Calculated properties

Task: estimate the mBEEF result for monoclinic ordered SrMo0.5W1.5S6 in C2 (remark: doubtful: it includes the strain energy of another functional's geometry).
Answer: ΔHf -0.85 eV per atom

Q: What does HSE06 give for orthorhombic Tl3AgH4 in Imm2?
A: The ΔHf is 0.31 eV per atom.

Task: estimate the SCAN+rVV10 result for tetragonal Pb3SnSe4 in P4/mmm (remark: doubtful: it includes the strain energy of another functional's geometry).
Answer: ΔHf -0.51 eV per atom

Q: What does r2SCAN give for monoclinic Mg8Rh3Au in C2/m?
A: The ΔHf is -0.44 eV per atom.

Q: What does rVV10 give for a sheet of ZrSn3S7Se in Pm (1 layer)?
A: The ΔHf is -0.64 eV per atom.

Task: estimate the PBEsol result for tetragonal TaV2Mn3 in P4/mmm.
Answer: ΔHf -0.27 eV per atom

Q: What does LDA give for monoclinic MgCu2SiSTe3 in Cm?
A: The ΔHf is -0.36 eV per atom.

Task: estimate the PBEsol result for monoclinic ordered BaNiSi0.25Ge1.75 in Cm.
Answer: ΔHf -0.49 eV per atom